Simulation summary

Q: What does DFT-LDA give for Se1 Te5 Zn6 (space group P3m1) (remark: doubtful: it includes the strain energy of another functional's geometry)?
A: The enthalpy of formation is -0.41 eV atom⁻¹.

Task: estimate the rev-vdW-DF2 result for Ba1 N2 Ru1 (space group R3m).
Answer: enthalpy of formation 0.21 eV atom⁻¹

Q: What does rVV10 give for Fe1 S2 Se2 Ta1 (space group P-6m2)?
A: The enthalpy of formation is -0.67 eV atom⁻¹.

Q: What does PW91 give for Au1 C2 Ga1 Mn6 (space group P4/mmm) (remark: doubtful: it includes the strain energy of another functional's geometry)?
A: The enthalpy of formation is -0.14 eV atom⁻¹.

Task: estimate the GGA-PBEsol result for Al1 P1 V6 (space group Pm-3) (remark: doubtful: it includes the strain energy of another functional's geometry).
Answer: enthalpy of formation -0.41 eV atom⁻¹

Q: What does PET-OMAD-S (machine-learned potential) give for Br1 K10 N3 (space group P-6m2)?
A: The enthalpy of formation is 0.16 eV atom⁻¹.

Q: What does GGA-PBEsol give for Al3 Lu1 O6 (space group R3)?
A: The enthalpy of formation is -3.25 eV atom⁻¹.

Q: What does PET-OMat-S (machine-learned potential) give for ordered Hf₁.₅Zr₀.₅N (space group Amm2)?
A: The enthalpy of formation is -1.30 eV atom⁻¹.

Task: estimate the DFT-LDA result for Ag6 Cu6 Sb1 Sn3 (space group Pmm2) (remark: doubtful: it includes the strain energy of another functional's geometry).
Answer: enthalpy of formation 0.10 eV atom⁻¹

Task: estimate the SevenNet-l3i5 (machine-learned potential) result for Hf1 Nb1 O8 Si2 (space group P2).
Answer: enthalpy of formation -2.67 eV atom⁻¹

Q: What does DFT-LDA give for ordered Zr₀.₅Ti₀.₅Si (space group Pmmm)?
A: The enthalpy of formation is -0.60 eV atom⁻¹.

Task: estimate the PW91 result for GeHf3O8 (space group Amm2) (remark: doubtful: it includes the strain energy of another functional's geometry).
Answer: enthalpy of formation -3.02 eV atom⁻¹